(2×1)-reconstructed Ge(100) surface with one Ge–OH and one Ge–H per dimer, all Ge–OH on the same side of the row, Mg atom (in C5H5Mg; bonded to 5 C, and to 2 O of the surface) of the adsorbed product of the step O-H* + MgCp2 → O-Mg(C5H5)* + CpH, surface concentration Γ = 0.78 nm⁻² / r2SCAN+rVV10 (remark: the product may have lower forms) / shortest Mg-C bond distance 2.33 Å / longest Mg–C bond 2.39 Å / smallest r(Mg–O) to a substrate atom 1.88 Å / longest adsorbate–surface Mg–O bond 2.04 Å / z coordinate relative to the highest non-hydrogen atom of the slab without adsorbate 0.9 Å